Computed values

## Cu5NiSn2 in Amm2, at 7.5 GPa
GGA-PBEsol results
maximum distance from Cu to its first-shell neighbors: 2.847 angstrom
volumetric change: -4.718 %